Computed values

When an isolated Sr⁰–Tc⁰ atom pair (lowest-energy electronic solution found, head-on encounter, energy as ECM) is calculated with scalar-relativistic CCSD(T) (remark: not checked against measurements; less sure, as one determinant describes the pair poorly), the internuclear separation at closest approach for E = 1 eV is 2.101 Å and the internuclear separation at closest approach for E = 3 eV is 1.888 Å.